Computed values

compound  space group  theory  result
monoclinic ordered W0.25Mo0.75SeTe  Cm  HLE16  harmonic average of the effective mass of holes over crystal directions 1.399 m_e
triclinic ordered Ta1.25Nb0.75O3  P1  r²SCAN  harmonic average of the effective mass of holes over crystal directions 1.356 m_e; energy relative to the composition-weighted average of Nb2O3 and Ta2O3 in their R-3 forms -25.70 meV/atom